Computed values

DD-r²SCAN predicts that N on As's site next to interstitial H in zinc-blende GaAs (F-43m) (net spin 1 μB at charge 0 and 0 μB at charge -1, in a metastable form at charge 0) (remark: such values missed their lab check) has a structural relaxation energy of the q = -1 state from the atomic positions of the q = 0 state of 0.76 eV.